First-principles data

| Formula | Space group | Case | Method | Result |
|---|---|---|---|---|
| YSc2N | R-3m | - | v2-sregTM | computed band gap 0.00 eV |
| thortveitite-type scandium pyrogermanate | - | Sn atom occupying a Sc lattice site (Sn_Sc), 1 in 6 | HSE | cell parameter a 6.625 angstrom; cell parameter along the b axis 8.733 angstrom; lattice parameter c 4.909 angstrom; average nearest-neighbor distance at the 6-coordinate dopant site 2.271 angstrom; per-atom volume change ΔV/V0 1.188 % |
| AgCu3Au4Sn4 | C2/m | - | r2SCAN+D3(BJ)-ATM | density of states N(E) averaged over approximately EF ± 0.4 eV 0.288 states/eV per atom |
| Na2MnGeO4 | Pc | neutral missing Mn atom (V_Mn), 32-atom cell | r²SCAN | average outward breathing displacement of the defect's nearest neighbours 0.335 angstrom; largest host-atom relaxation distance 1.372 angstrom |